Formula & Space group & Case & Theory & Remark & Result \\
\hline
ordered Mg$_{0.5}$Zn$_{0.5}$Se & P$\bar{4}$m2 & Ga dopant on a Mg site, alloy with an ordered atomic arrangement & r²SCAN+rVV10 with HSE06 band edges & a further charge may be stable; this method missed its lab check & most positive stable charge state 1 e; lowest stable charge state q 0.00 e \\
combined attack of H$_{3}$PO$_{4}$ and H$_{3}$O⁺ on a Si(OSiH$_{3}$)$_{2}$(OH)-OSiH$_{3}$ cluster representing SiO$_{2}$ with Si–O bond rupture in aqueous medium & - & 3 additional explicit water molecules, 1 M preassociated etchant, associative pathway & LC-ωPBE-D3(BJ)/SMD//B3LYP-D4 & this method missed its lab check; in ωB97M-V/SMD it lies below a neighboring minimum, so is no barrier from that side & ΔG(separated reactants → Si-O cleavage TS3) at 25 °C 67.0 kJ/mol \\
elementary step N$_{2}$H$_{4}$* ⟶ NH$_{2}$NH* + H* on a Ru(0001) surface precovered with trimethylenemethane, C(CH2)3, at 2.9 nm⁻² & - & 1.02 nm² cell, tmm: trimethylenemethane & harmonic transition-state theory on RPBE//rev-vdW-DF2 & - & log10 of the reverse reaction rate per site in s⁻¹ at unit coverages and 300 °C 3.3 \\
SiCl$_{2}$CH$_{3}$* on Co/Si-terminated CoSi$_{2}$(110) & - & - & rev-vdW-DF2 & - & adsorbate net charge from Bader charge analysis -0.11 e; adsorbate-induced work function change, one adsorbate per 1.21 nm² -0.09 eV; highest harmonic wavenumber of the adsorbate 3031 cm^-1 \\
AlN & - & H interstitial next to a Sc dopant on an Al site, spin state with total moment 1 μB for defect charge 0 and 0 μB for defect charge -1 & HISS + one-dimensional multiphonon theory with HSE06 coupling & one charge is never the lowest (negative U); other routes probably dominate; such values missed their lab check badly, and real capture can be far faster & direct nonradiative multiphonon hole capture cross section at T = 300 K, initial charge state -1 2.8e-18 cm² \\
GaAs & - & Ga vacancy defect next to a Te dopant on an As site, charge -2, atom: Te with 3 Ga at 2.63 Å, part of the defect & DFT-r2SCAN & - & net Bader charge on Te in the ground state -0.39 e \\
non-crystalline In–Ga–Zn oxide with [In]:[Ga]:[Zn] = 3:1:1 & - & O atom (neighbours Ga at 2.09 Å (which has 5 O), In at 2.18 Å (5 O), In at 2.18 Å (6 O), Zn at 2.29 Å (4 O), In at 2.29 Å (6 O)), pristine structure from quench run 7 & DFT-r2SCAN & not checked against measurements; a learned potential made the glass & initial-state chemical shift of the O 1s binding energy from its mean in the defect-free film 0.09 eV \\
hexagonal BN & - & H interstitial next to a Mg dopant on a B site, S = 1/2 center of roughly Cs symmetry in charge state -1, lattice constants from experiment & DFT-HSE06 & this charge is never the stable one & net spin magnetization summed over all B sites 0.60 electrons; net spin magnetization summed over all H sites 0.00 electrons; net spin magnetization summed over all Mg sites 0.18 electrons; net spin magnetization summed over all N sites 0.21 electrons \\